compound & symmetry & system & functional & net moment [μB/atom] \\
\hline
Ni$_{2}$Co$_{4}$FeMn & #156 & -1% (0001) biaxial strain & DFT (r2SCAN) & 1.7 \\